Task: estimate the r2SCAN result for a Va(Al) center in Al2Lu [Fd-3m] (remark: not checked against measurements).
Answer: migration volume 2.1 Å³, Vineyard attempt frequency 8.1 THz and magnitude of the saddle's imaginary frequency 4.2 THz

Q: What does r2SCAN give for aluminum-on-platinum-site plus platinum monovacancy pair in PtAl [P2_13] (remark: not checked against measurements)?
A: The migration volume is 5.8 Å³, the Vineyard attempt frequency is 17 THz and the magnitude of the saddle's imaginary frequency is 2.6 THz.

Task: estimate the r2SCAN result for lutetium-on-silicon-site plus silicon monovacancy pair in LuSi [Cmcm] (remark: not checked against measurements; a lower path may exist).
Answer: migration volume (along b) 15.4 Å³, Vineyard attempt frequency (along b) 25 THz and magnitude of the saddle's imaginary frequency (along b) 2.4 THz

Task: estimate the r2SCAN result for a Va(Al) center in Al3Lu [Pm-3m] (remark: not checked against measurements).
Answer: migration volume 4.0 Å³, Vineyard attempt frequency 6.0 THz and magnitude of the saddle's imaginary frequency 3.5 THz